| Crystal | Case | Theory | Remark | Result |
|---|---|---|---|---|
| chlorinated monoclinic HfO2(-111), with 2.3 terminal Cl and 6.9 bridging Cl per nm² | recoil ejection of O from the surface, kick along the outward normal to the O atom, which has 4 O-Hf bonds to the surface and lies 3.14 Å below the highest atom, 1.31 nm² cell at 0 K, one trajectory after a recoil of 13.65 eV | r2SCAN molecular dynamics | - | outward normal displacement of O at t = 40.7 fs 3.55 Å; outward normal displacement of O at t = 49.42 fs 4.08 Å; outward normal displacement of O at t = 57.36 fs 4.52 Å; outward normal displacement of O at t = 67.59 fs 5.04 Å; outward normal displacement of O at t = 77.73 fs 5.56 Å; outward normal displacement of O at t = 87.86 fs 6.08 Å |
| amorphous Si2N2O with 1.7 NH2, 3.4 OH and 3.4 NH per nm² | recoil ejection of O from the surface, O sitting 2.79 Å below the top atom, 2-fold coordinated to substrate Si, one run after a 17.06 eV kick straight out along the normal, lateral cell area 1.18 nm², 0 K | r2SCAN molecular dynamics | a learned potential made the glass | outward normal displacement of O at t = 43.6 fs 3.58 Å; outward normal displacement of O at t = 52.6 fs 4.04 Å |
| bare tetragonal SrTiO3(001), SrO-ended | recoil ejection of O from the surface, kick along the outward normal to the O atom, which has 1 O-Ti and 4 O-Sr bonds to the surface and is outermost, 1.21 nm² cell at 0 K, one trajectory after a recoil of 10.05 eV | r2SCAN molecular dynamics | the fragment may still share charge with the slab where its flight was stopped | outward normal displacement of O at t = 45.57 fs 3.57 Å; outward normal displacement of O at t = 53.79 fs 4.02 Å |
| initially clean Al(110) with 4.4 O atoms added per nm² | recoil ejection of O from the surface, outermost O atom with 2 O-Al bonds to the surface, 10.63 eV recoil along the outward surface normal, 0.90 nm² cell, 0 K, single trajectory | r2SCAN molecular dynamics | - | outward normal displacement of O at t = 62.41 fs 3.57 Å; outward normal displacement of O at t = 79.08 fs 4.06 Å; outward normal displacement of O at t = 100.08 fs 4.56 Å |